Simulation summary

Within HSE06, antimony at the zinc position (Sb_{Zn}) in S3 Se1 Zn4 in P-43m (ordered phase of the alloy) is found to have a ZPL position for hole capture by a center of charge 0 of 2.12 eV, a lattice relaxation energy for hole capture by the 0 charge state of 0.55 eV, an average phonon energy ⟨ħω⟩ for hole trapping at a defect of charge 0 of 20 meV, a lower limit of the Huang-Rhys parameter for hole capture at q = 0 of 27.7, a classical hole capture barrier from the configuration coordinate diagram (initial charge 0) of 1.11 eV and an E_em (radiative h⁺ capture, initial charge 0) of 1.57 eV.
Rh on Ge's site in alpha-quartz GeO2 in P3121 was studied in r2SCAN with HSE06 band edges, where its ZPL (e⁻ capture at q = +1) equals 2.98 eV, its Franck–Condon shift for electron capture at charge +1 equals 1.12 eV, its avg. phonon energy (e⁻ capture at q = +1) equals 74 meV, its classical barrier height E_b for radiationless electron capture at defect charge +1 equals 0.78 eV and its spectral width of the emission at T = 300 K (e⁻ capture, initial q = +1) equals 0.72 eV.
Within HSE06, tin at the antimony position (Sn_{Sb}) in Al4 As1 Sb3 in P-43m (ordered phase of the alloy) (remark: not converged with the cell's size; not checked against measurements) is found to have a ZPL (e⁻ capture at q = 0) of 1.06 eV, a Franck–Condon shift for electron capture at charge 0 of 0.18 eV, an avg. phonon energy (e⁻ capture at q = 0) of 33 meV, a HR factor S, lower limit (e⁻ capture, charge state 0) of 5.5, a classical barrier height E_b for radiationless electron capture at defect charge 0 of 1.10 eV and a PL peak position for radiative electron capture by the 0 charge state of 0.88 eV.
Within DD-RSH-CAM, potassium at the zinc position in MgZn7Se8 in F-43m (ordered compound, not a random alloy, Wyckoff site 4b, 4 × Se at d_avg = 2.47 Å) (remark: a lower state may be missing; this method missed its lab check on levels) is found to have a ZPL (e⁻ capture at q = 0) of 2.36 eV, a Franck–Condon shift for electron capture at charge 0 of 0.26 eV, an avg. phonon energy (e⁻ capture at q = 0) of 19 meV, a HR factor S, lower limit (e⁻ capture, charge state 0) of 13.2, a classical barrier height E_b for radiationless electron capture at defect charge 0 of 4.30 eV and a PL peak position for radiative electron capture by the 0 charge state of 2.10 eV.
Within HSE06, interstitial Co in rhombohedral BaTiO3 in R3m (remark: a lower state may be missing; this method missed its lab check on levels) is found to have a ZPL (e⁻ capture at q = +3) of 2.32 eV, a Franck–Condon shift for electron capture at charge +3 of 0.84 eV, an avg. phonon energy (e⁻ capture at q = +3) of 70 meV, a HR factor S, lower limit (e⁻ capture, charge state +3) of 12.0, a classical barrier height E_b for radiationless electron capture at defect charge +3 of 0.65 eV and a PL peak position for radiative electron capture by the +3 charge state of 1.48 eV.
Within HSE06, N on Te's site in Mg3CdTe4 in P-43m (an ordered alloy) (remark: a lower state may be missing; a charge may not be stable; not checked against measurements) is found to have a ZPL (e⁻ capture at q = 0) of 2.39 eV, a Franck–Condon shift for electron capture at charge 0 of 1.71 eV, an avg. phonon energy (e⁻ capture at q = 0) of 19 meV, a HR factor S, lower limit (e⁻ capture, charge state 0) of 89.1 and a classical barrier height E_b for radiationless electron capture at defect charge 0 of 0.07 eV.
Within r2SCAN+rVV10 with HSE06 band edges, Sr on Mo's site in 2H-MoSe2 in P63/mmc (remark: not converged with the cell's size) is found to have a ZPL position for hole capture by a center of charge -2 of 0.95 eV, a lattice relaxation energy for hole capture by the -2 charge state of 0.09 eV, an average phonon energy ⟨ħω⟩ for hole trapping at a defect of charge -2 of 14 meV, a lower limit of the Huang-Rhys parameter for hole capture at q = -2 of 6.1, a classical hole capture barrier from the configuration coordinate diagram (initial charge -2) of 2.11 eV and a spectral width of the emission at T = 300 K (h⁺ capture, initial q = -2) of 0.16 eV.
Pb on Ga's site in Ga3AlP4 in P-43m (an ordered alloy) was studied in HSE06 (remark: this method missed its lab check on levels), where its ZPL position for hole capture by a center of charge 0 equals 1.70 eV, its lattice relaxation energy for hole capture by the 0 charge state equals 0.23 eV, its average phonon energy ⟨ħω⟩ for hole trapping at a defect of charge 0 equals 38 meV, its lower limit of the Huang-Rhys parameter for hole capture at q = 0 equals 6.1, its classical hole capture barrier from the configuration coordinate diagram (initial charge 0) equals 2.32 eV and its E_em (radiative h⁺ capture, initial charge 0) equals 1.47 eV.